Calculated properties

## Cu replacing Al at the Σ7 (321) symmetric tilt boundary about [-111] in CsCl-type RuAl, 1 solute atom per 1.00 nm²
r²SCAN results
remark: not checked against measurements
segregation energy at the most stable site, relative to a substitutional site in bulk RuAl (negative = favorable segregation): -0.42 eV

## Al-site P at the commensurate RuAl(110)/TiN(111) heterointerface, N-terminated on the TiN side, area per solute 1.64 nm², supercell with 13:21 surface cells, rotation angle 11.3°, in-plane strains in TiN of 1.7% and -1.2%
RPBE results
remark: not checked against measurements; an idealized interface, with no sites tried inside the TiN
segregation energy at the most stable site, relative to a substitutional site in bulk RuAl (negative = favorable segregation): 0.02 eV

## Mo_Ru at the RuAl(110)/α-quartz SiO2(0001) coincidence interface with O-terminated SiO2, solute in place of Ru, 2.5 Å away from the interface plane, areal density one solute per 1.26 nm², 10:6 cell matching, rotation angle 0°, SiO2 in-plane strains of 1.1% and -1%
r²SCAN results
remark: not checked against measurements; an idealized interface, with no sites tried inside the SiO2; the partner has distorted; may not be fully relaxed; the host has moments that may be an artifact; the interface was relaxed in a higher electronic state
segregation energy relative to a substitutional site in bulk RuAl (negative = favorable segregation): -2.23 eV